DFT results

Q: What does PET-MAD-S 1.6 (machine-learned potential) give for Pb substituting for Mg in SrMg2Rh2 (space group I4/mmm) (1 in 10)?
A: The substitution energy is -0.5 eV.

Task: estimate the AM05 result for ScYCTe (space group P63mc).
Answer: density of states within about 0.4 eV of the Fermi level 0.228 states/eV per atom

Q: What does DFT (r2SCAN) give for the Al4PtIr3 (110) surface (space group P4/mmm) (4.1 Å film)?
A: The work function is 5.0 eV.

Task: estimate the DFT-LDA result for the (11-20) surface of Sr2Zn2GeSn (space group P-6m2) (6.7 Å film).
Answer: density of states within about 0.2 eV of the Fermi level 0.551 states/eV per atom

Q: What does SevenNet-l3i5 (machine-learned potential) give for Hg3Pd4 (space group Immm)?
A: The elastic Debye temperature is 177.6 K.

Task: estimate the DFT (r2SCAN) result for a neutral vacancy on the oxygen sublattice in FeK2O6I (space group Fm-3m) (40-atom cell) (remark: not the ground state).
Answer: calculated widest gap near the Fermi level 0.216 eV and calculated gap between filled and empty levels 0.216 eV

Q: What does DFT (PBEsol) give for As substituting for Si (site 3 of 3) in Ca2RhPt3Si4 (space group C222) (1 in 12)?
A: The density of states within about 0.4 eV of the Fermi level is 0.397 states/eV per atom.

Q: What does DFT (r2SCAN) give for a neutral vacancy on the aluminum sublattice (site 3 of 3) in Al3Ga3P4As2 (space group P3m1) (48-atom cell) (remark: doubtful: the moment doesn't fit the electron count, so bands are partly filled on this k-mesh)?
A: The net spin moment of the cell is 1.222 μB and the largest spin moment on one atom is 0.381 μB.

Q: What does DFT (PBEsol) give for TcLaNa2N4 (space group C2)?
A: The calculated band gap is 1.4 eV.

Task: estimate the r2SCAN+rVV10 result for the (001) surface of ScTiSi (space group P4/nmm) (14.3 Å film) (remark: doubtful: it includes the strain energy of another functional's geometry).
Answer: surface energy 1.2 J/m²

Task: estimate the DFT (r2SCAN) result for the Ir4Ru (110) surface (space group I4/m) (12.8 Å film).
Answer: density of states within about 0.2 eV of the Fermi level 1.033 states/eV per atom

Q: What does DFT (PBEsol) give for the (010) surface of InAl2NAs2 (space group Cm) (3.7 Å film)?
A: The ionization potential is 5.6 eV.

Q: What does DFT (PBEsol) give for Al6In3B2C (space group C2/m)?
A: The formation energy is 0.1 eV per atom.

Q: What does MACE-MPA-0 (machine-learned potential) give for ordered Cs0.25Li0.75NbS3 (space group Im-3)?
A: The bulk modulus is 57 GPa.

Q: What does DFT (PBEsol) give for In4GaAs3Sb2 (space group R3m)?
A: The bulk modulus is 50 GPa.

Q: What does DFT (r2SCAN) give for the (0001) surface of Pd (space group R-3m) (6.8 Å film)?
A: The calculated band gap is 0.0 eV.
When bulk Pd (Fm-3m) is measured, the band gap is 0 eV (a metal, no gap).

Task: estimate the DFT (r2SCAN) result for Se substituting for S in Zr2AgS4 (space group Fd-3m) (1 in 32).
Answer: substitution energy 0.5 eV

Q: What does DFT (r2SCAN) give for the (10-10) surface of Zr3CoAl3Sn2 (space group P-62m) (6.0 Å film)?
A: The work function is 3.6 eV.

Q: What does PET-MAD-S 1.6 (machine-learned potential) give for the GaZn3Cu (010) surface (space group Cmcm) (11.5 Å film)?
A: The surface energy is 1.0 J/m².

Task: estimate the BLYP result for a neutral Bi vacancy (site 2 of 4) in Ca4Ag3Bi8 (space group P-4m2) (30-atom cell).
Answer: density of states within about 0.4 eV of the Fermi level 0.463 states/eV per atom

Task: estimate the DFT (PBEsol) result for Tl3Cs2Cl5 (space group C2/m) (remark: doubtful).
Answer: hole mass (harmonic mean over directions) 1.864 m_e

Q: What does DFT (PBEsol) give for Co2WSi2 (space group Fmmm)?
A: The density of states within about 0.4 eV of the Fermi level is 0.729 states/eV per atom, the shear modulus (Hill average) is 89.10 GPa, the Young's modulus (Hill average) is 238.3 GPa, the Poisson's ratio (Hill average) is 0.337, the longitudinal speed of sound in a polycrystal is 6.073 km/s and the transverse speed of sound in a polycrystal is 3.009 km/s.

Task: estimate the DFT (r2SCAN) result for S substituting for O (3-fold site) in AgAlO2 (space group Pna21) (1 in 16) (remark: doubtful: two programs disagree under PBEsol).
Answer: substitution energy 2.7 eV

Q: What does PBEsol+D3(BJ) give for the AgSrTeF (100) surface (space group P4/nmm) (10.7 Å film)?
A: The ionization potential is 3.4 eV.